Computed values

PBEsol predicts that O6 Pb2 Sb1 Sc1 (P4/mmm, tetragonal) (-3% strain applied along the [110] axis) has an electron effective mass m* of 0.27 m_e.